{"formula": "Ga3Al7Se15", "sg": "Cm", "xc": "DFT (r2SCAN)", "computed band gap [eV]": 2.63}